PBEsol on r2SCAN+rVV10 geometries gives rock-salt CaO with 1 Mg for Ca in 16 formula units (stress-free, space group Im-3m, pseudocubic axes a ≤ b ≤ c) (remark: not checked against measurements) a mean Z*_aa(Ca) of 2.36 e, a bb component of the Born effective charge tensor averaged over Ca sites of 2.36 e, a ⟨Z*_cc⟩ of Ca of 2.36 e, a mean Z*_aa(Mg) of 2.13 e, a bb component of the Born effective charge tensor averaged over Mg sites of 2.13 e and a ⟨Z*_cc⟩ of Mg of 2.13 e.